Computed values

At the r²SCAN+rVV10 level, Rb2NiF4 [I4/mmm] shows a net magnetic moment μ of 0.00 μB/atom. According to HSE06 hybrid DFT, Mn(PF6)I [Imma, No. 74] has a net magnetic moment μ of 0.00 μB/atom. According to r2SCAN meta-GGA, SmZn3As4 [R3m, No. 160] (remark: 4f moments left out) has a net magnetic moment μ of 0.00 μB/atom. According to PBE0, Na2PdH4 [I4/mmm, No. 139] has a net magnetic moment μ of 0.00 μB/atom. According to HSE06 hybrid DFT, LaScN2 [P63/mmc] has a net magnetic moment μ of 0.00 μB/atom. According to r2SCAN meta-GGA, Pb3Hg2S5 [Cmcm, No. 63] has a net magnetic moment μ of 0.00 μB/atom. At the r2SCAN meta-GGA level, Li2Ti3O6 [C2/m, No. 12] (remark: the magnetic order is undecided) shows a net magnetic moment μ of 0.00 μB/atom. According to r2SCAN meta-GGA, RbBa2Nb3O10 [P4/mmm, No. 123] has a net magnetic moment μ of 0.00 μB/atom. According to DFT (PBE), GaTeI [Pnnm, No. 58] has a net magnetic moment μ of 0.00 μB/atom. According to r²SCAN+U, LaNiO2 [P4/mmm, No. 123] has a net magnetic moment μ of 0.00 μB/atom. At the vdW-DF3-opt2 level, Bi8Te3 [R-3m, No. 166] shows a net magnetic moment μ of 0.00 μB/atom. At the r2SCAN meta-GGA level, Sc2Rh5PdB2 [P4/mmm, No. 123] shows a net magnetic moment μ of 0.06 μB/atom. According to r²SCAN+rVV10, NaLiEu2F6 [R-3] has a net magnetic moment μ of 1.40 μB/atom. At the r2SCAN meta-GGA level, CaCoNi3B [P6/mmm] shows a net magnetic moment μ of 0.01 μB/atom. At the r²SCAN+U level, ZnVF4 [Cmmm, No. 65] shows a net magnetic moment μ of 0.00 μB/atom. According to HSE06 hybrid DFT, Ra2AcSbO6 [C2/m, No. 12] has a net magnetic moment μ of 0.00 μB/atom. According to HSE06 hybrid DFT, β-Ga2O3 has a net magnetic moment μ of 0.00 μB/atom. According to r²SCAN+U, CsCrF4 [P4/mmm] has a net magnetic moment μ of 0.00 μB/atom. At the r2SCAN meta-GGA level, MnTlSb [P4/nmm, No. 129] shows a net magnetic moment μ of 0.00 μB/atom. According to r2SCAN meta-GGA, filled skutterudite ThFe4P12 has a net magnetic moment μ of 0.00 μB/atom. According to r2SCAN meta-GGA, alpha-AlF3 has a net magnetic moment μ of 0.00 μB/atom. According to r²SCANh, Ba4PbO5 [I4, No. 79] has a net magnetic moment μ of 0.00 μB/atom. At the r²SCAN+rVV10 level, MgBe2Se3 [Cmc21, No. 36] shows a net magnetic moment μ of 0.00 μB/atom. According to HSE06 hybrid DFT, LiLa2FeO6 [R-3, No. 148] has a net magnetic moment μ of 0.00 μB/atom. At the r2SCAN meta-GGA level, full-Heusler Fe2TaGa shows a net magnetic moment μ of 0.00 μB/atom. At the r²SCANh level, CsAgCoF6 [C2/c, No. 15] shows a net magnetic moment μ of 0.00 μB/atom. According to r²SCAN+rVV10, Au2ReCl6 [P2/c, No. 13] has a net magnetic moment μ of 0.00 μB/atom. According to r2SCAN meta-GGA, MnCu4In [F-43m, No. 216] has a net magnetic moment μ of 0.70 μB/atom. According to DFT (PBE), Te [P6/mmm, No. 191] has a net magnetic moment μ of 0.00 μB/atom. According to r²SCAN+U, RaFeO3 [P63mc] has a net magnetic moment μ of 0.00 μB/atom. At the r2SCAN meta-GGA level, KTlSeO3 [P-3] shows a net magnetic moment μ of 0.00 μB/atom. At the r2SCAN meta-GGA level, Ti3Fe4Ge4 [Immm, No. 71] shows a net magnetic moment μ of 0.00 μB/atom.